First-principles data

Calculations on atomic Cl adsorbed on bare Ag(111) (coverage 0.87 per nm²) with r2SCAN+rVV10 yield a shortest bond from adsorbate Cl to surface Ag of 2.63 Å.